Computed values

- Fe₂AlGe (No. 221), arsenic replacing germanium (site 1 of 2), 1/8 substitution: PBEsol substitution energy E_sub 0.1 eV
- Pt₂SnBi (No. 187), (112̄0) facet, 6.4-Å-thick slab: r2SCAN electronic density of states near the Fermi level (within about 0.2 eV) 0.574 states/eV per atom
- LaBiPbSnO₆ (No. 146): PBEsol formation energy -1.9 eV per atom
- MgPSe₃ (No. 148), two-dimensional (2D) nanosheet, number of layers: 2: rVV10 theoretical energy gap 1.9 eV